{"compound": "MgPbSSe", "space_group": "P-6m2", "method": "LDA (VWN)", "calculated E_g (direct) [eV]": 0.875}
{"compound": "Rh-Cu compound RhCu", "space_group": "R-3m", "method": "PBEsol", "formation energy per atom [eV per atom]": 0.08}
{"compound": "P2Se", "space_group": "P21/m", "system": "+1.5% biaxial strain in the (001) plane, other dimensions held", "method": "HSE06+D3(BJ)", "calculated band gap [eV]": 0.51}
{"compound": "Ir-Ni compound IrNi5", "space_group": "Cmmm", "method": "SevenNet-l3i5 (machine-learned potential)", "arithmetic mean of the Voigt and Reuss shear moduli [GPa]": 91.86, "Hill Young's modulus E_H [GPa]": 244.7, "Poisson's ratio (Voigt–Reuss–Hill average)": 0.332, "longitudinal sound velocity v_l (polycrystalline) [km/s]": 5.567, "isotropic aggregate V_S [km/s]": 2.791, "θ_D from the mean sound velocity [K]": 414.1}